F-covered amorphous SiO2 (4.1 F atoms/nm²), ligand transfer F* + Al(C2H5)3 → C2H5* + AlF(C2H5)2, which hands C2H5 to a top Si atom (originally bonded to 3 O and 1 F), 1.45 nm² cell
functional: HSE06-D3(BJ)//r2SCAN+rVV10
remark: r2SCAN+rVV10 missed its lab check on barriers; a higher saddle may lie on the way; a more strongly bound state lies off this path; one patch of a glass that a learned potential made; the surface is metastable, as it has a lower form
overall barrier (largest rise from any state to a later one, desorption included): 0.96 eV

LiF (100) surface, ligand transfer F* + SiHCl(CH3)2 → H* + SiFCl(CH3)2, which hands H to a top Li atom (originally bonded to 5 F), 1.18 nm² cell
functional: HSE06-D3(BJ)//r2SCAN+rVV10
remark: r2SCAN+rVV10 missed its lab check on barriers; a lower path may exist; a surface atom is also pulled from its site; the product has a lower form; the saddle may be that of another motion
overall barrier (largest rise from any state to a later one, desorption included): 3.68 eV